Simulation summary

When C (space group Fmmm) is calculated with rVV10, the lowest optical phonon at the zone centre (negative if imaginary) is 861.1 cm⁻¹.